DFT-PBEsol gives Ta-for-Cu substitution at the Σ5 (310)[001] STGB of θ-CuAl<sub>2</sub> (one solute atom per 0.91 nm²) (remark: not checked against measurements; a lower, rearranged form isn't counted) a lowest segregation energy, referenced to a substitutional site in bulk CuAl<sub>2</sub> (negative values favour segregation) of -0.39 eV.